Within PBEsol, BiY6P2Te3 (P-1, triclinic) is found to have a lattice parameter a of 4.154 Å, a lattice parameter b of 8.519 Å and a c lattice constant of 9.461 Å.
A neutral Ga antisite on the In site (GaIn) (site 1 of 4) in Ga2In4N5As (P1, triclinic) (24-atom cell, from the pure elements) was studied in rev-vdW-DF2 (remark: doubtful: it includes the strain energy of another functional's geometry), where its formation enthalpy equals -1.09 eV.
Within r²SCAN+SOC, CuPd2Zr (Pmmn, orthorhombic) is found to have a DOS within ~0.2 eV of EF of 0.387 states/eV per atom.
AgCrSnSe4 (Imma) was studied in PBEsol (remark: doubtful: it includes the strain energy of another functional's geometry), where its formation energy from the elements equals -0.36 eV/atom.